When interstitial O atom in the vicinity of the a-Al2O3/a-InGaZn4O7 interface (4.3 Å into the amorphous InGaZn4O7 from interface 1, bonded to 1 Ga + 1 In + 2 Zn at charge 0, bonded to 2 Al + 1 In + 1 Zn at charge -2) is calculated with r2SCAN (remark: one site in one model; the glass itself may hold the carrier; includes a wider rearrangement of the stack; the defect moves or rebonds away from this site; not converged with the cell's size; its depth differs with its charge; the same calculation in HSE06 missed its lab check), the 0/-2 CTL referenced to the VBM of amorphous InGaZn4O7 is 0.67 eV.